Simulation summary

monoclinic Hf3Se4Te2 (C2/m, no. 12), under biaxial strain of -4.5% in the (100) plane by optB88-vdW -> density of states within about 0.2 eV of the Fermi energy 0.184 states/eV per atom, E_strain 24.74 meV atom⁻¹, mean in-plane stress σ_∥ (positive = tensile) -2.494 GPa
rhombohedral cadmium germanium nitride (R3m, no. 160) by rVV10 -> density of states within about 0.2 eV of the Fermi energy 0.143 states/eV per atom
orthorhombic Nb5Pd (Cmmm, no. 65), under biaxial strain of -1% in the (010) plane by HSE06 -> density of states within about 0.2 eV of the Fermi energy 0.639 states/eV per atom, E_strain 3.188 meV atom⁻¹, mean in-plane stress σ_∥ (positive = tensile) -2.771 GPa
Nb3Pd2 (I4/mmm) by TPSS -> density of states within about 0.2 eV of the Fermi energy 0.752 states/eV per atom
rhombohedral MoRu4Co (R3, no. 146), +1.6% biaxial strain in (0001), no Poisson relaxation by vdW-DF2 -> density of states within about 0.2 eV of the Fermi energy 1.262 states/eV per atom
Ti4CoSi (I422) by BLYP -> density of states within about 0.2 eV of the Fermi energy 1.385 states/eV per atom
tetragonal ZrRu4Si3 (P4/mmm, no. 123), with the lattice vectors of ZrRu4Al3 by HSE06 -> density of states within about 0.2 eV of the Fermi energy 0.079 states/eV per atom
tetragonal indium antimonide (I4/m, no. 87), with the lattice vectors of InBi by LDA (remark: doubtful) -> density of states within about 0.2 eV of the Fermi energy 0.504 states/eV per atom